{"compound": "one Pt atom on free-standing graphene with a 21.8° tilt boundary of pentagons and heptagons", "method": "HSE06+rVV10 on r2SCAN+rVV10 geometries", "remark": "the same calculation in r2SCAN+rVV10 missed its lab check", "binding energy at the most stable site, relative to the free atom (positive = bound) [eV]": 2.01, "energy of the transition state for crossing the sheet, with the free atom as zero [eV]": 3.62, "energy change from an adatom on the pristine sheet to the most stable site [eV]": -0.41, "saddle-point energy for permeation through the sheet, relative to an adatom on the pristine sheet [eV]": 5.22}
{"compound": "(NH2 + H)/AlN(10-10) at full coverage (one NH2 atop each surface Al, one H atop each surface N)", "system": "band of the N-H stretch of NH bonded to Al and Hf (one mode per cell) at the reacting site after the step N-H* + Hf(NMe2)4 → N-Hf(NMe2)3* + HNMe2, A_cell = 0.9 nm²", "method": "PBEsol", "remark": "not checked against measurements; the product may have lower forms; rough, from few k-points", "in-plane infrared intensity Ix + Iy per cell [km/mol]": 6.6}
{"compound": "Si(100)-(2×1), with one H on each dimer atom", "system": "band of the bend of SiH bonded to three Si (2 modes per cell) at the reacting site before the step Si-H* + AlMe3 → Si-AlMe2* + CH4, 1.2 nm² cell", "method": "PBEsol", "remark": "not checked against measurements", "IR intensity per cell with the field normal to the surface [km/mol]": 0.2}
{"compound": "amorphous Si3N4 surface with 4.3 NH2 nm⁻² and 4.3 NH nm⁻²", "system": "methoxo(methyl)bis(methylcyclopentadienyl)hafnium adsorbed on a full inhibitor layer of acetylacetone (enol) (bound by Hacac + NH2* → C5H7O2* + NH3; 3.4 per nm²), slab cell with a surface area of 1.16 nm²", "method": "optB88-vdW//r2SCAN+rVV10", "remark": "not checked against measurements; one patch of a glass that a learned potential made; the slab has a lower form", "non-dissociative adsorption energy (negative if bound) [eV]": -1.01}
{"compound": "a-InGaZnO (In:Ga:Zn = 2:1:1)", "system": "O atom (bonded to 3 In and 1 Ga at 1.87 to 2.34 Å), sample 6, generated by quenching, no defect introduced", "method": "r2SCAN", "remark": "such values missed their lab check; a learned potential made the glass", "C_Q(¹⁷O) [MHz]": -3.58, "quadrupole asymmetry parameter η": 0.06}
{"compound": "amorphous InGaZnO4 of low density (5.53 g/cm³)", "system": "O atom (neighbours Ga at 1.80 Å (which has 4 O), Zn at 1.95 Å (4 O), In at 2.08 Å (3 O); 1.72 Å from the defect) at an O vacancy (charge 0; the missing O was bonded to 3 In and 1 Ga; nearest metals In at 2.2 Å, Ga at 2.2 Å, In at 2.4 Å, In at 2.8 Å and In at 3.0 Å)", "method": "LAK on r2SCAN geometries", "remark": "such values missed their lab check; a learned potential made the glass", "C_Q(¹⁷O) [MHz]": 3.66, "quadrupole asymmetry parameter η": 0.60}
{"compound": "Zn(iPr-amd)(C2H5) adsorbed on Co(0001)", "system": "iPr-amd: N,N'-diisopropylacetamidinate", "method": "detailed balance with unit sticking on optB88-vdW//rev-vdW-DF2", "remark": "the same calculation in rev-vdW-DF2 missed its lab check on binding energies", "log10 of the desorption rate constant in s⁻¹ at 200 °C": -4.4, "log10 of the desorption rate constant in s⁻¹ at 300 °C": 0.0, "log10 of the desorption rate constant in s⁻¹ at 400 °C": 3.0}
{"compound": "alpha-quartz O2Si", "system": "(Ge_Si + Ge_Si) complex, charge 0, atom: Ge with 4 O at 1.73 to 1.74 Å, part of the defect", "method": "r2SCAN", "ground-state partial charge on germanium from Bader analysis [e]": 2.57}
{"compound": "O at an interstitial site in amorphous In-Ga-Zn oxide (In:Ga:Zn = 1:4:1 at. ratio)", "system": "at a site where it rests at charge 0 as a peroxide ion, with O bonded to Ga at 1.92 Å, Ga at 1.95 Å, and O bonded to Ga at 2.03 Å, Zn at 2.06 Å, Fermi level at the conduction band minimum, against ½O2", "method": "HSE06", "remark": "a learned potential made the glass; not checked against measurements, and a related check on crystals missed; a single hole may be bound too weakly; one site in one model", "charged-state formation energy (q = -1) [eV]": 0.10}
{"compound": "amorphous indium-zinc oxide (1:1 In:Zn)", "system": "Zn atom (neighbours O at 1.89, 1.91, 2.16 and 2.36 Å; H at 1.88 Å; nearest metal In at 3.17 Å; 1.86 Å from the defect) at an O vacancy holding one H (charge +1; as H on metal; the missing O was bonded to 1 In and 3 Zn; nearest metals Zn at 1.9 Å, In at 1.9 Å, Zn at 2.1 Å, Zn at 2.6 Å and Zn at 3.3 Å)", "method": "r2SCAN", "remark": "such values missed their lab check; a learned potential made the glass", "⁶⁷Zn quadrupolar coupling constant C_Q [MHz]": -31.6, "quadrupole asymmetry parameter η": 0.49}
{"compound": "the gas-phase ion-pair formation e⁻ + SiMe3(OMe) → SiMe2(OMe)⁺ + CH3⁻ + e⁻", "method": "CCSD(T)//ωB97X-D3(BJ)", "remark": "not checked against measurements", "reaction threshold energy from thermochemistry at 0 K [eV]": 9.92}
{"compound": "gaseous TaI2", "system": "name: tantalum diiodide", "method": "B2GP-PLYP-D3(BJ)//ωB97X-D3(BJ)", "remark": "not checked against measurements; a ground state's spin is unsure; probably a little low, as the bonds to iodine come out too short", "vertical electron affinity EA_v [eV]": 1.76, "vertical electron detachment energy of the anion [eV]": 1.85}
{"compound": "amorphous In-Ga-Zn oxide (In:Ga:Zn = 1:2:1)", "system": "In atom (neighbours O at 2.11, 2.19, 2.19, 2.26, 2.29 and 2.35 Å; nearest metal Ga at 3.12 Å; 4.2 Å from the defect) at an O vacancy holding one H (charge 0; as H on metal; the missing O was bonded to 1 In and 2 Ga; nearest metals In at 1.7 Å, Ga at 1.8 Å, In at 2.7 Å, Ga at 2.8 Å and Ga at 3.3 Å)", "method": "HSE06 on r2SCAN geometries", "remark": "a learned potential made the glass; it may ionize in a larger cell; this form is never the stable one in HSE06", "spin-up minus spin-down s-electron count in the atomic PAW sphere [electrons]": 0.005, "p spin population ρp inside the atom's PAW sphere [electrons]": 0.002, "atomic d spin population ρd within the PAW radius [electrons]": 0.000}
{"compound": "gas-phase dissociative ionization e⁻ + GaMe2(nBu) → GaMe2⁺ + nBu + 2 e⁻", "method": "ωB97M-V//ωB97X-D3(BJ)", "remark": "not checked against measurements", "reaction threshold energy from thermochemistry at 0 K [eV]": 8.96}
{"compound": "the gas-phase dissociative electron attachment e⁻ + WSCl4 → WCl4⁻ + S", "method": "CCSD(T)//ωB97X-D3(BJ)", "remark": "not checked against measurements; a large triples correction", "reaction threshold energy from thermochemistry at 0 K [eV]": 1.84}
{"compound": "[Cd(C2H4O7P2)(H2O)4]2- (solvent: water)", "system": "distorted octahedral, singlet, ligand bound by 2 phosphoryl O, protonated at alcohol O; ligand, in any protonation state: 1-hydroxyethane-1,1-diphosphonate", "method": "B3LYP-D4/C-PCM with no outer waters", "maximum harmonic frequency ω_max [1/cm]": 3825}
{"compound": "bixbyite In2O3", "system": "Be_In center, minimum-energy configuration at every charge state", "method": "DD-r2SCAN", "remark": "not checked against measurements", "relaxation volume in charge state -1 with the Fermi level at the valence band maximum [Å³]": -5.7, "relaxation volume for q = -1, EF at the CBM [Å³]": -11.4, "(dE_f/dε_∥)_min over orientations, (001) biaxial strain, tension positive, q = -1, EF = E_VBM [meV/%]": 38, "max. slope of formation energy vs. (001) biaxial tensile strain across orientational variants of the defect, q = -1, EF = VBM [meV/%]": 98, "rate of change of the formation energy with uniaxial-stress tensile strain along [110], q = -1, Fermi energy at the valence band edge, lowest value over orientations [meV/%]": -25, "upper limit over orientations of the formation energy vs. tensile strain slope, uniaxial stress along [110], charge -1, Fermi energy at the valence band edge [meV/%]": 92}
{"compound": "HfO2(-111) (monoclinic, clean surface)", "system": "F atom (in C4F5; bonded to C; F-C 1.38 Å; one of 2 alike) of reacted hexafluorobutadiene (split into C4F5 (on Hf and O) and F (on Hf)), areal coverage of 0.76 per square nanometer", "method": "r2SCAN ΔSCF on r2SCAN+rVV10 geometries", "remark": "not checked against measurements; other products may be lower", "F 1s core-level shift relative to F bonded to C in gas-phase C4F6 (heavy-atom neighbor at 1.31 Å) [eV]": -2.72, "initial-state part of the F 1s shift (relative to F bonded to C in gaseous C4F6, 1.31 Å from its heavy neighbour) [eV]": -1.36, "final-state (screening) part of the F 1s shift (relative to F bonded to C in gaseous C4F6, 1.31 Å from its heavy neighbour) [eV]": -1.36}
{"compound": "Ru(chd)(CO)3 adsorbed on Ru(10-11)", "system": "chd: 1,3-cyclohexadiene", "method": "optB88-vdW//rev-vdW-DF2", "remark": "the same calculation in rev-vdW-DF2 missed its lab check on binding energies; some starts fell apart, so it may be short-lived", "harmonic-oscillator adsorption free energy at 10 Pa, 200 °C [eV]": -2.73, "harmonic-oscillator adsorption free energy at 10 Pa, 300 °C [eV]": -2.41, "harmonic-oscillator adsorption free energy at 10 Pa, 400 °C [eV]": -2.09}
{"compound": "Ga2O3", "space_group": "C2/m", "system": "β-gallia type, b < c < a setting, β = 104°, biaxially strained with εxx = εyy ≥ 0 and σzz = 0, z normal to (100)", "method": "r2SCAN", "through-thickness strain at 0.8% equibiaxial strain [%]": -0.9, "through-thickness strain at 2% equibiaxial strain [%]": -2.4, "through-thickness strain at 4% equibiaxial strain [%]": -4.7, "through-thickness strain at 6% equibiaxial strain [%]": -6.9}
{"compound": "Bi at the coincidence interface of Cu(111) with O-terminated α-Al2O3(0001)", "system": "substituting for Cu 2.8 Å from the interface plane, one solute atom per 0.72 nm², matched at 13:4 surface cells, rotated by 13.9°, Al2O3 strained by -4.2% and -4.2%", "method": "r2SCAN", "remark": "not checked against measurements; an idealized interface, with no sites tried inside the Al2O3; the host has moments that may be an artifact", "segregation energy from substitutional solution in bulk copper (negative when the solute is bound) [eV]": -0.43}
{"compound": "GaN", "system": "(B_Ga + H_i) complex, charge +1, Cs symmetry, atom: the defect's B, with 3 N and 1 H as neighbours", "method": "r2SCAN", "on-site force constant along the stiffest axis (all other atoms fixed) [eV/Å²]": 26.0, "second-largest eigenvalue of the single-atom Hessian (all other atoms frozen) [eV/Å²]": 25.6, "smallest eigenvalue of the on-site force-constant matrix with all other atoms held fixed [eV/Å²]": 18.2}
{"compound": "bare h-La2O3(0001)", "system": "O atom (in C2H3O2; bonded to C, and to 2 La of the surface; one of 2 alike) of reacted acetic acid (split into C2H3O2 (on La) and H (on O)), areal coverage of 0.83 per square nanometer", "method": "PBEsol ΔSCF on r2SCAN+rVV10 geometries", "remark": "its lab check passed, but had no case like this; other products may be lower; a little less sure, as it converged slowly", "oxygen 1s ionisation energy referred to the adsorbate-free surface's vacuum level after calibration against a single measured line [eV]": 536.35}
{"compound": "W monomer on Ta(110) with a quarter of the first-layer atoms replaced by In", "method": "PBEsol", "remark": "not checked against measurements; probably depends on the cell's size; the added element's arrangement is assumed", "minimum activation energy for surface diffusion by hopping [eV]": 1.738}